First-principles data

Crystal, Case, Functional, Remark, Reaction energy for the conversion step [eV]
pristine anatase TiO2(101), "reaction Ti* + HfCl4(g) → [1 Hf in Ti's place]* + TiCl4(g) at a top Ti atom (originally bonded to 5 O), surface unit cell of 1.55 nm²", HSE06-D3(BJ)//r2SCAN+rVV10, not checked against measurements, 0.17
clean wurtzite ZnO(10-10) surface, "reaction Zn* + SiF4(g) → [1 Si in Zn's place, with 2 F adsorbed]* + ZnF2(g) at a top Zn atom (originally bonded to 3 O), surface unit cell of 1.34 nm²", HSE06-D3(BJ)//r2SCAN+rVV10, not checked against measurements, 0.56
bare NiO(100), "reaction Ni* + SiCl4(g) → [1 Si in Ni's place, with 2 Cl adsorbed]* + NiCl2(g) at a top Ni atom (originally bonded to 5 O), 1.38 nm² cell", ωB97M-V//r2SCAN+rVV10, not checked against measurements, -0.71
"SnO2 (rutile, P4₂/mnm, clean (110) surface)", "reaction Sn* + 2 BCl3(g) → [2 B in Sn's place, with 2 Cl adsorbed]* + SnCl4(g) at a top Sn atom (originally bonded to 5 O), surface unit cell of 1.29 nm²", HSE06-D3(BJ)//r2SCAN+rVV10, not checked against measurements; sensitive to the slab's thickness, -4.08
bare α-Al2O3(0001), "reaction Al* + BBr3(g) → [1 B in Al's place]* + AlBr3(g) at a top Al atom (originally bonded to 3 O), 1.37 nm² cell", ωB97M-V//r2SCAN+rVV10, not checked against measurements, -2.03
bare β-Ga2O3(010), "reaction Ga* + NbCl5(g) → [1 Nb in Ga's place, with 2 Cl adsorbed]* + GaCl3(g) at a top Ga atom (originally bonded to 3 O), 1.37 nm² cell", RPBE//r2SCAN+rVV10, "not checked against measurements; the surface is metastable, as it has a lower form", -4.10
uncovered amorphous HfO2 surface, "reaction Hf* + 2 Ga(CH3)3(g) → [2 Ga in Hf's place, with 2 CH3 adsorbed]* + Hf(CH3)4(g) at a top Hf atom (originally bonded to 5 O), surface unit cell of 1.19 nm²", rev-vdW-DF2//r2SCAN+rVV10, not checked against measurements; one patch of a glass that a learned potential made; the new atom lies far from the old one's site, 2.08
pristine MgO(100) surface, "reaction Mg* + WCl6(g) → [1 W in Mg's place, with 4 Cl adsorbed]* + MgCl2(g) at a top Mg atom (originally bonded to 5 O), surface unit cell of 1.41 nm²", rev-vdW-DF2//r2SCAN+rVV10, not checked against measurements, -1.71
bare bixbyite Y2O3(111), "reaction Y* + TaCl5(g) → [1 Ta in Y's place, with 2 Cl adsorbed]* + YCl3(g) at a top Y atom (originally bonded to 5 O), 1.94 nm² cell", RPBE//r2SCAN+rVV10, not checked against measurements, -4.27
bare bixbyite In2O3(111), "reaction In* + Ga(CH3)3(g) → [1 Ga in In's place]* + In(CH3)3(g) at a top In atom (originally bonded to 5 O), 1.78 nm² cell", r2SCAN+rVV10, not checked against measurements, 0.69